Simulation summary

1. Y2Ti2O7 [Cmc21], electrons: r2SCAN + spin-orbit coupling Seebeck coefficient at 900 K and a carrier concentration of 1e+18 cm⁻³ -789 μV K⁻¹, Seebeck coefficient at 900 K and a carrier concentration of 1e+19 cm⁻³ -590 μV K⁻¹, Seebeck coefficient at 900 K and a carrier concentration of 1e+20 cm⁻³ -391 μV K⁻¹, Seebeck coefficient at 900 K and a carrier concentration of 1e+21 cm⁻³ -188 μV K⁻¹
2. Hg₂GeO₄ [Fddd, no. 70]: DFT-r2SCAN maximum polar LO phonon wavenumber 797 1/cm
3. Ca3OsO6 [P21/c]: DFT-r2SCAN NN Os–O separation 1.92 angstrom, NN Ca–O separation 2.25 angstrom
4. ZnS [P3m1, no. 156], evaluated at temperature T = 600 K: DFT-r2SCAN cutoff frequency for 50% of the phonon heat transport 62 1/cm, cutoff frequency for 90% of the phonon heat transport 115 1/cm
5. La₃Si₂O₈F [C2/c, no. 15], evaluated at temperature T = 600 K: DFT-r2SCAN lattice thermal conductivity κL of an individual 100 nm crystallite along the a axis 1.2 W/(m K), b-axis κph within one 100 nm crystallite 1.2 W/(m K), grain-interior phonon thermal conductivity parallel to c at 100 nm grain size 1.5 W/(m K)
6. BaMn₂FeSi₂O₉ [C2, no. 5], evaluated at temperature T = 300 K: r2SCAN+U cubic-to-harmonic force ratio in percent at classical thermal displacements 15, Γ_4ph as a percentage of Γ_total for heat-carrying phonons 22, coherences' conductivity κC as a percentage of total lattice thermal conductivity 45
7. Ta₂Ru₃Sn₂ [R3m, no. 160], evaluated at temperature T = 600 K: DFT-r2SCAN κL 5.2 W/(m K), lattice thermal conductivity κ_pure of isotopically pure material 5.3 W/(m K), phonon thermal conductivity κph in grains of size 100 nm 3.8 W/(m K), lattice thermal diffusivity 2.2 mm²/s, constant-volume volumetric heat capacity ρc_v 2.34 MJ/(m³ K), heat-capacity-weighted anharmonic phonon linewidth as a percentage of frequency 1.2
8. ScPS₄ [P1̄, no. 2], valence-band holes: r2SCAN + spin-orbit coupling Seebeck coefficient at 600 K and a carrier concentration of 1e+18 cm⁻³ 703 μV K⁻¹, Seebeck coefficient at 600 K and a carrier concentration of 1e+19 cm⁻³ 505 μV K⁻¹, Seebeck coefficient at 600 K and a carrier concentration of 1e+20 cm⁻³ 310 μV K⁻¹, Seebeck coefficient at 600 K and a carrier concentration of 1e+21 cm⁻³ 136 μV K⁻¹
9. cubic RbCdF₃ [Pm3̄m, no. 221], valence-band holes: r2SCAN + spin-orbit coupling Seebeck coefficient at 600 K and a carrier concentration of 1e+18 cm⁻³ 755 μV K⁻¹, Seebeck coefficient at 600 K and a carrier concentration of 1e+19 cm⁻³ 557 μV K⁻¹, Seebeck coefficient at 600 K and a carrier concentration of 1e+20 cm⁻³ 358 μV K⁻¹, Seebeck coefficient at 600 K and a carrier concentration of 1e+21 cm⁻³ 160 μV K⁻¹
10. Nb2MoSn [P42/mmc]: PBEsol + spin-orbit coupling temperature coefficient of resistance (TCR) at 300 K 0.37 % per K, specific electrical resistance at 77 K 13 micro-ohm cm, 8 nm wire resistivity at 300 K along the best of three axes 120 micro-ohm cm, 300 K current-weighted mean free path of conduction electrons 3.6 nm, Drude relaxation time at 300 K 10 fs, electronic thermal conductivity from the Wiedemann–Franz law at 300 K 7.7 W/(m K)
11. CaYCuTeSe₂ [Cmcm, no. 63]: r2SCAN+rVV10 (remark: without LO-TO splitting) maximum zone-center phonon frequency (no LO-TO splitting) 217 1/cm
12. Cr₂VS₄ [Cm, no. 8]: r2SCAN and HSE06 maximum thickness-shear electromechanical coupling coefficient k² 2.3 %, maximum effective transverse piezoelectric stress constant of a clamped thin film 0.38 C/m2, maximum energy harvesting figure of merit 1.0 GPa